Computed values

| crystal | symmetry | theory | electronic DOS at the Fermi energy [per eV per atom] |
|---|---|---|---|
| tetragonal Mn3Ni7Ge2 | I4/mmm | r2SCAN meta-GGA | 0.42 |
| Ca2AgGe2 | C2/m | r2SCAN meta-GGA | 0.32 |
| tetragonal TiMoZn2 | P4/mmm | r2SCAN meta-GGA | 0.51 |
| orthorhombic RhGa2Al | Cmcm | r2SCAN meta-GGA | 0.28 |
| orthorhombic Rh3B2 | Fdd2 | r2SCAN meta-GGA | 0.47 |
| Heusler YCu2In | - | r2SCAN meta-GGA | 0.33 |
| CrMn2As4 | C2/m | r2SCAN meta-GGA | 0.31 |
| PaCr2B6 | Immm | r2SCAN meta-GGA | 0.44 |
| rhombohedral Ni3Cr2Ti(PO4)6 | R3 | r²SCAN+U | 0.24 |
| monoclinic Y6P5Br | C2/m | r2SCAN meta-GGA | 0.27 |
| kappa-Hf9W4Co | - | r2SCAN meta-GGA | 0.93 |
| TiPd14In | P4/mmm | r2SCAN meta-GGA | 0.85 |
| rhombohedral CaAg3Sn3 | R-3 | r2SCAN meta-GGA | 0.22 |
| orthorhombic Y5Mg2Fe2 | Cmce | r2SCAN meta-GGA | 0.75 |
| tetragonal AgCuPdF6 | P42nm | r²SCAN+U | 0.21 |
| ZrNbFe2 | Fm-3m | r2SCAN meta-GGA | 0.72 |